First-principles data

formula, space group, case, theory, strain energy [meV atom⁻¹], mean in-plane stress (negative in compression) [GPa]
SnZnS2, R3m, "+2.4% biaxial strain in the (0001) plane, other dimensions held", LDA, 9.900, 2.843
monoclinic Pb6S5Se, #12, (100) in-plane biaxial strain of +3%, GGA-PBEsol, 14.75, 2.930